Co8P8Te5Se3 [P1], biaxially strained by -3% in the (001) plane by BLYP => calculated band gap 0.5 eV
MgGaSiN3 [Cc] by AM05 => calculated band gap 3.6 eV
CoRh2Se4 [C2/m], shear strain of +5.4% between the [001] and [010] directions by DFT (r2SCAN) => magnetic moment per atom 0.3 μB per atom
Al6NP4As [P3m1], under 8 GPa pressure by DFT (PBEsol) => strong-absorption onset (α = 10 μm⁻¹) 3.321 eV, optical reflectance for 589 nm light 28.61 %, real part of the complex refractive index at 589 nm 3.295, absorption index k at 589 nm 0.131, real part of the complex refractive index at 193 nm 1.639, absorption index k at 193 nm 2.796